yttrium hypocarbide [P63/mmc, No. 194] by HSE06 => density of electronic states g(E) within roughly 0.2 eV on either side of the Fermi level 0.525 states/eV per atom
CoPtB2 [Amm2] by r2SCAN => density of electronic states g(E) within roughly 0.2 eV on either side of the Fermi level 0.415 states/eV per atom, average electron speed at the Fermi level 4.163 10⁵ m/s
Y3Au2Si [P4/mmm, No. 123], on the lattice of Y3Au2Ga by BLYP => density of electronic states g(E) within roughly 0.2 eV on either side of the Fermi level 0.839 states/eV per atom
SnGe [Pmma] by HSE06 => density of electronic states g(E) within roughly 0.2 eV on either side of the Fermi level 0.034 states/eV per atom
SrAu2CuGe [Imm2], on the lattice of SrAu2AgGe by r2SCAN+SOC => density of electronic states g(E) within roughly 0.2 eV on either side of the Fermi level 0.417 states/eV per atom
gallium monoarsenide [P63/mmc, No. 194] by revTPSS => density of electronic states g(E) within roughly 0.2 eV on either side of the Fermi level 0.421 states/eV per atom, average electron speed at the Fermi level 8.124 10⁵ m/s
Mg2Sc2Pd [I4/mmm, No. 139] by optB88-vdW => density of electronic states g(E) within roughly 0.2 eV on either side of the Fermi level 0.732 states/eV per atom
Ti2Al [P-62m, No. 189] by SOGGA => density of electronic states g(E) within roughly 0.2 eV on either side of the Fermi level 0.695 states/eV per atom